{"compound": "monoclinic Y2Hf2N3(31-1) surface", "space_group": "C2/m", "system": "top layer Hf, then Y2N3", "method": "r²SCAN", "half the trace of the surface stress tensor (tensile positive) [N/m]": 2.2}
{"compound": "monoclinic Hf4AlSi4(001) surface", "space_group": "C2/m", "system": "top layer half a plane of Al, then HfSi", "method": "r²SCAN", "half the trace of the surface stress tensor (tensile positive) [N/m]": 1.7}
{"compound": "wurtzite magnesium selenide(11-20) surface", "system": "top layer MgSe, then MgSe", "method": "r²SCAN+rVV10", "half the trace of the surface stress tensor (tensile positive) [N/m]": 0.2}
{"compound": "tetragonal In2GaAs3(001) surface", "space_group": "I-4m2", "system": "top layer half a plane of Ga, then As", "method": "r²SCAN+rVV10", "half the trace of the surface stress tensor (tensile positive) [N/m]": -0.1}
{"compound": "tetragonal LaFe2P2(103) surface", "space_group": "I4/mmm", "system": "top layer Fe, then P", "method": "r²SCAN", "half the trace of the surface stress tensor (tensile positive) [N/m]": 0.2}
{"compound": "tetragonal Sr5InGe2(101) surface", "space_group": "I4/mcm", "system": "top layer half a plane of In, then Sr", "method": "r²SCAN", "half the trace of the surface stress tensor (tensile positive) [N/m]": 0.0}
{"compound": "orthorhombic Sc2SiS(110) surface", "space_group": "Cmcm", "system": "top layer Sc, then S, Sc and Si", "method": "r²SCAN", "half the trace of the surface stress tensor (tensile positive) [N/m]": 1.2}
{"compound": "orthorhombic Zr4GeN2(100) surface", "space_group": "Cmcm", "system": "top layer Zr4GeN2, then Zr4GeN2", "method": "r²SCAN", "half the trace of the surface stress tensor (tensile positive) [N/m]": 1.6}
{"compound": "tetragonal Ni2Pd5(107) surface", "space_group": "I4/mmm", "system": "top layer NiPd2, then Pd", "method": "r²SCAN", "half the trace of the surface stress tensor (tensile positive) [N/m]": 2.2}
{"compound": "rhombohedral CoNi4(0001) surface", "space_group": "R-3m", "system": "top layer Ni, then Ni and Co", "method": "r²SCAN", "half the trace of the surface stress tensor (tensile positive) [N/m]": 2.3}
{"compound": "tetragonal ThRh4B4(101) surface", "space_group": "P4_2/nmc", "system": "top layer half a plane of Th2B2, then Rh", "method": "r²SCAN", "half the trace of the surface stress tensor (tensile positive) [N/m]": 2.6}
{"compound": "tetragonal zircon BiVO4", "space_group": "I41/amd", "system": "(101) surface, ending in Bi over 2 O", "method": "r²SCAN", "half the trace of the surface stress tensor (tensile positive) [N/m]": 0.6}
{"compound": "tetragonal MgRu2Ga2(210) surface", "space_group": "P4/mbm", "system": "top layer half a plane of Mg, then Ga", "method": "r²SCAN", "half the trace of the surface stress tensor (tensile positive) [N/m]": 2.3}
{"compound": "orthorhombic BaPdSb2(010) surface", "space_group": "Cmcm", "system": "top layer Sb, then Ba", "method": "r²SCAN+rVV10", "half the trace of the surface stress tensor (tensile positive) [N/m]": 0.7}
{"compound": "monoclinic CuTe2I(10-2) surface", "space_group": "P2_1/c", "system": "top layer CuI, then Te", "method": "r²SCAN+rVV10", "half the trace of the surface stress tensor (tensile positive) [N/m]": 0.3}
{"compound": "tetragonal BaCu2Sb2(101) surface", "space_group": "I4/mmm", "system": "top layer Sb, then Cu, Ba and Sb", "method": "r²SCAN", "half the trace of the surface stress tensor (tensile positive) [N/m]": 1.4}
{"compound": "Cu2(OH)3Cl", "space_group": "P21/m", "system": "(20-1) surface, ending in 2 O over H", "method": "r²SCAN+rVV10", "half the trace of the surface stress tensor (tensile positive) [N/m]": 0.6}
{"compound": "CsCl-type RhIn(111) surface", "system": "top layer half a plane of Rh, then In", "method": "r²SCAN", "half the trace of the surface stress tensor (tensile positive) [N/m]": 2.5}
{"compound": "monoclinic Ca5Si4(001) surface", "space_group": "C2/m", "system": "top layer half a plane of Ca, then CaSi", "method": "r²SCAN", "half the trace of the surface stress tensor (tensile positive) [N/m]": 1.4}
{"compound": "SrMg2Ir", "space_group": "Cmcm", "system": "(010) surface, ending in Sr over 2 Mg", "method": "r²SCAN", "half the trace of the surface stress tensor (tensile positive) [N/m]": 0.7}
{"compound": "CsMgH3", "space_group": "R-3m", "system": "(10-11) surface, ending in half a plane of CsH over Cs", "method": "r²SCAN", "half the trace of the surface stress tensor (tensile positive) [N/m]": 0.2}
{"compound": "Fe3N2", "space_group": "Pbcm", "system": "(010) surface, ending in half a plane of N over Fe2N", "method": "r²SCAN", "half the trace of the surface stress tensor (tensile positive) [N/m]": 1.1}
{"compound": "perovskite YTiO3", "space_group": "Pnma", "system": "(100) surface, ending in 2 O over Y", "method": "r²SCAN", "half the trace of the surface stress tensor (tensile positive) [N/m]": 1.3}
{"compound": "tetragonal Zr5Ni4Al(100) surface", "space_group": "P4/m", "system": "top layer half a plane of Zr, then Ni", "method": "r²SCAN", "half the trace of the surface stress tensor (tensile positive) [N/m]": 1.6}